{"compound": "NbMoWCrN2", "space_group": "No. 99", "method": "LDA", "N(E) within ~0.4 eV of EF [states/eV per atom]": 0.559, "DOS spin polarization near EF [%]": 23.19, "largest single-site spin moment (m_max) [Bohr magnetons]": 1.589}
{"compound": "CsO4I", "space_group": "No. 141", "expt.": "CsO4I (H0_4, Pnma): density = 4.259 g/cm³", "method": "HSE06", "density [g/cc]": 3.883, "average nearest-neighbor distance [Å]": 1.990, "lattice parameter along the a axis [Å]": 6.122, "unit-cell parameter c [Å]": 14.78, "mean interatomic distance between iodine and its 4 nearest neighbouring atoms [Å]": 1.760}